DFT results

| compound | space group | functional | bulk modulus K [GPa] |
|---|---|---|---|
| tetragonal NbW₂Pt₃ | #123 | PBEsol | 299 |
| ScPdP | F-43m | PBEsol | 131 |
| trigonal NbWS₃Te | #156 | r²SCAN+D3(BJ) | 56 |
| rhombohedral FeNi₂Ag | #166 | PBEsol | 177 |